Simulation summary

Crystal  Symmetry  Functional  n-side electron DOS mass [mₑ]  Calculated minimum direct gap minus fundamental gap [eV]
SbSeS5  #1  HSE06 with spin-orbit coupling  1.88  0.02
BeGa2SnAs4  #121  HSE06 with spin-orbit coupling  0.72  0.03
chalcopyrite BeSnAs2  I-42d  HSE06 with spin-orbit coupling  0.76  0.19
chalcopyrite-type BeSiP2  -  HSE06 with spin-orbit coupling  0.83  0.00